First-principles data

We ran DFT (r2SCAN) on Rh5Zn4Ge [P4/mmm, tetragonal] and found that its reflectivity for light of wavelength 450 nm is 49 %, its reflectivity for light of wavelength 550 nm is 50 %, its reflectivity for light of wavelength 633 nm is 53 % and its reflectivity for light of wavelength 650 nm is 53 %.

We ran DFT (r2SCAN) on HfTiPd14 [P4/mmm, tetragonal] and found that its reflectivity for light of wavelength 450 nm is 58 %, its reflectivity for light of wavelength 550 nm is 62 %, its reflectivity for light of wavelength 633 nm is 62 % and its reflectivity for light of wavelength 650 nm is 63 %.

When BaZn2F7 [Cmmm, orthorhombic] is calculated with DFT (r2SCAN), the reflectivity for light of wavelength 450 nm is 3 %, the reflectivity for light of wavelength 550 nm is 3 %, the reflectivity for light of wavelength 633 nm is 4 % and the reflectivity for light of wavelength 650 nm is 5 %.

When CaHfRu6B4 [Pmmm] is calculated with DFT (r2SCAN), the reflectivity for light of wavelength 450 nm is 44 %, the reflectivity for light of wavelength 550 nm is 44 %, the reflectivity for light of wavelength 633 nm is 53 % and the reflectivity for light of wavelength 650 nm is 53 %.

When Sc4HfAs5 [Immm, orthorhombic] is calculated with DFT (r2SCAN), the reflectivity for light of wavelength 450 nm is 41 %, the reflectivity for light of wavelength 550 nm is 42 %, the reflectivity for light of wavelength 633 nm is 39 % and the reflectivity for light of wavelength 650 nm is 38 %.

We ran DFT (r2SCAN) on VRuIr2 [Ama2, orthorhombic] and found that its reflectivity for light of wavelength 450 nm is 71 %, its reflectivity for light of wavelength 550 nm is 66 %, its reflectivity for light of wavelength 633 nm is 64 % and its reflectivity for light of wavelength 650 nm is 63 %.

When Ti2V3Si4 [P21/c, monoclinic] is calculated with DFT (r2SCAN), the reflectivity for light of wavelength 450 nm is 45 %, the reflectivity for light of wavelength 550 nm is 48 %, the reflectivity for light of wavelength 633 nm is 51 % and the reflectivity for light of wavelength 650 nm is 51 %.

When Zr4TiSiSb2 [I4/mcm] is calculated with DFT (r2SCAN), the reflectivity for light of wavelength 450 nm is 39 %, the reflectivity for light of wavelength 550 nm is 43 %, the reflectivity for light of wavelength 633 nm is 48 % and the reflectivity for light of wavelength 650 nm is 50 %.

When Ta4MoIr5 [P4/mmm, tetragonal] is calculated with DFT (r2SCAN), the reflectivity for light of wavelength 450 nm is 58 %, the reflectivity for light of wavelength 550 nm is 53 %, the reflectivity for light of wavelength 633 nm is 48 % and the reflectivity for light of wavelength 650 nm is 47 %.

When Hf2NiRu [P4/mmm, tetragonal] is calculated with DFT (r2SCAN), the reflectivity for light of wavelength 450 nm is 42 %, the reflectivity for light of wavelength 550 nm is 46 %, the reflectivity for light of wavelength 633 nm is 48 % and the reflectivity for light of wavelength 650 nm is 48 %.

We ran DFT (r2SCAN) on Hf4AlP [P4/mcc] and found that its reflectivity for light of wavelength 450 nm is 50 %, its reflectivity for light of wavelength 550 nm is 52 %, its reflectivity for light of wavelength 633 nm is 52 % and its reflectivity for light of wavelength 650 nm is 53 %.

When Ti3Pt3Al2 [P63/mcm, hexagonal] is calculated with DFT (r2SCAN), the reflectivity for light of wavelength 450 nm is 54 %, the reflectivity for light of wavelength 550 nm is 54 %, the reflectivity for light of wavelength 633 nm is 57 % and the reflectivity for light of wavelength 650 nm is 57 %.